First-principles data

reorganized form of the bare monoclinic ZrO2 (001) facet after removal of 11.2 O/nm² and addition of 2 F in place of each, reaction O(surface) + F2(g) → 2 F(surface) + 1/2 O2(g), periodic surface cell, 1.07 nm² in area; RPBE//r2SCAN+rVV10 (remark: not checked against measurements; a rebuilt layer, which a real surface needn't reach); mean ΔE_rxn from zero up to this coverage -4.32 eV
vacuum-separated HfO2 (011) slab containing 8 cation planes and constructed from the non-centrosymmetric orthorhombic structure (space group Pca2_1), slab at -3% equibiaxial strain, polar axis along [001], coverage of 1 OH⁻ (positive face) and 1 H⁺ (negative face) per 35 Å²; r2SCAN+rVV10 (remark: not checked against measurements; the bare film is only metastable; it may have no barrier to the lower form; sensitive to the arrangement of H; only metastable); ionisation energy change ΔIE from the bare film (bulk band-edge reference, two-face average) -0.51 eV
strontium- and tin-codoped wurtzite AlN, with 25% and 25% of cation sites occupied, respectively, no applied stress, one SQS realization with cell contents Al24Sr12Sn12N48, uniformly poled (one domain); HSE06 (remark: not checked against measurements); stress-form piezoelectric constant (e33) 1.46 C m⁻²; stress-form piezoelectric constant (e31) -0.11 C m⁻²; stress-form piezoelectric constant (e15) -0.15 C m⁻²; e31,f -0.67 C m⁻²
gaseous Re(OMe), name: methoxorhenium; G0W0@ωB97X-D3(BJ)//ωB97X-D3(BJ) (remark: not checked against measurements); binding energy of occupied level 7, counted from the highest, with levels of like energy grouped 11.6 eV; binding energy of occupied level 8, counted from the highest, with levels of like energy grouped 12.1 eV; binding energy of occupied level 9, counted from the highest, with levels of like energy grouped 15.4 eV; binding energy of occupied level 10, counted from the highest, with levels of like energy grouped 15.7 eV; binding energy of occupied level 11, counted from the highest, with levels of like energy grouped 16.1 eV; binding energy of occupied level 12, counted from the highest, with levels of like energy grouped 22.3 eV
a-InGaZnO (In:Ga:Zn = 5:1:3), O atom (bonded to 4 In; 3.61 Å from the defect) at an O vacancy holding one H (charge -1; as H on metal; the missing O was bonded to 2 In and 2 Zn; nearest metals In at 1.7 Å, In at 2.0 Å, Zn at 2.3 Å, Zn at 2.9 Å and Ga at 3.6 Å); r2SCAN (remark: not checked against measurements; a learned potential made the glass; it may ionize in a larger cell; metals trap two of the electrons, and in HSE06 such forms are almost never as stable as charge +1; without the cell's charged background, about 0.2 eV higher per unit of positive charge; with the core hole its sign may differ); O 1s binding energy shift in the initial-state approximation, relative to the O mean in the pristine film -0.28 eV; initial-state chemical shift of the O 1s XPS binding energy from the same atom's defect-free value -0.14 eV
wurtzite BeO in P63mc, K interstitial defect; r2SCAN with HSE06 band edges (remark: a lower state may be missing; the carriers may be the host's own; such peaks were too low in GaN); vertical emission energy for radiative hole capture by the 0 state 4.84 eV
interstitial O near the interface of SiO2 on Si(110), 3.2 Å into the amorphous SiO2 from interface 1, bonded to 2 Si at charge 0, bonded to 1 H + 1 Si at charge -2, Fermi level at the VBM of Si, against O2 molecules; HSE06 (remark: one site in one model; not checked against measurements); formation energy of the 0 charge state -2.15 eV
alpha-cristobalite SiO2 (101) surface carrying 4.9 × 10¹⁴ single silanols/cm², band of the O-H stretch of weakly hydrogen-bonded OH bonded to Si (the lower in wavenumber of 2 such; one mode per cell) at the reacting site before the step Ge-O-H* + HfCl4 → Ge-O-HfCl3* + HCl (earlier: GeCl4 binds at O-H and loses Cl as HCl, then H2O replaces the grafted group's Cl with OH, releasing HCl (three times)), computational cell 1.6 nm² in area; PBEsol (remark: not checked against measurements); absolute IR intensity A per cell (E-field perpendicular to the surface) 14 km/mol
aqueous reaction S(O)2(OH)(OOH) + H16Si10 (SMILES [SiH2]1[SiH]2[SiH2][SiH]3[SiH2][SiH]1[SiH2][SiH]([SiH2]2)[SiH2]3) → H2SO4 + H16OSi10 (SMILES O[SiH]1[SiH]2[SiH2][SiH]3[SiH2][SiH]([SiH2]2)[SiH2][SiH]1[SiH2]3), 1 mol dm⁻³ in pure water, undissociated forms, no explicit solvent; DLPNO-CCSD(T)/CBS//B3LYP-D4 plus ωB97M-V/SMD solvation (remark: checked against only a few measurements); G(products) − G(reactants) at 25 °C -431.3 kJ/mol
amorphous In-Zn-O with In:Zn = 1:3, Zn atom (bonded to 4 O at 1.92 to 2.00 Å), quenched sample no. 5, free of defects; HSE06 on r2SCAN geometries (remark: such values missed their lab check; a learned potential made the glass); ⁶⁷Zn NMR quadrupolar coupling parameter C_Q -15.5 MHz
gaseous SeH(CF3), name: hydrido(trifluoromethyl)selenium; binary-encounter-Bethe (BEB) theory on G0W0 levels//ωB97X-D3(BJ) (remark: not checked against measurements); electron energy at the ionization cross section maximum 92 eV
amorphous Ga-Zn-O with Ga:Zn = 5:1, Ga atom (bonded to 4 O; 3.29 Å from the defect) at an O vacancy holding one H (charge +1; as H on metal; the missing O was bonded to 2 Ga and 1 Zn; nearest metals Ga at 2.0 Å, Ga at 2.0 Å, Zn at 2.6 Å, Ga at 3.1 Å and Ga at 3.3 Å); LAK on r2SCAN geometries (remark: such values missed their lab check; a learned potential made the glass); ⁷¹Ga quadrupole coupling constant (C_Q) 18.2 MHz
C in Fd-3m, Al-vacancy complex, charge 0, spin 1/2, about Cs symmetry, nucleus: Al with 6 C at 1.98 to 2.06 Å, part of the defect, 2.06 Å from the atom with the most spin; DD-PBE0 on HSE06 geometries; ²⁷Al CQ 2.82 MHz; spin density integrated over the atom's Voronoi cell 0.022 electrons
solution-phase oxidation by HO2⁻ of the Si–Si linkage in SiH2(OH)–SiF3 (a cluster mimicking silicon, with water as solvent), extra explicit H2O: 3, etchant: 1 mol/L, reaction type: multistep oxidation; B3LYP-D4/C-PCM (remark: this method missed its lab check; counts from a minimum that may not be reached); ΔG(lower → upper point) at T = 25 °C using the barrier-determining pair from ωB97M-V 50.2 kJ/mol
C in the Σ19 (331)[1-10] symmetrical tilt grain boundary of fcc Cu, interstitial solute, 3.59×10¹⁴ atoms/cm²; r2SCAN; d_min(C-Cu) 2.05 Å; shortest C-C contact 2.53 Å; QTAIM (Bader) atomic charge of the C solute -0.90 e; extra boundary-normal displacement of the grains compared with the clean boundary (positive = expansion) 0.13 Å
α-GaN, Ca replacing Ga neighboring P replacing N, charge 0, spin 1/2, about C3v symmetry, nucleus: N with 4 Ga at 1.95 to 1.97 Å, 3.13 Å from the atom with the most spin, mean of 3 alike; r2SCAN on HSE06 geometries (remark: in a test radical the isotropic part was over 25% off the all-electron value); isotropic part of the nitrogen-14 hyperfine tensor 8.57 MHz; ¹⁴N dipolar HFCC A_dip (A∥ = A_iso + 2A_dip) 3.52 MHz